Computed values

We ran r2SCAN on KCaSb (F-43m) and found that its mass density is 3.13 g/cm3, its energy above the convex hull of competing phases is 313 meV per atom and its atomisation energy per atom is 2.51 eV atom⁻¹.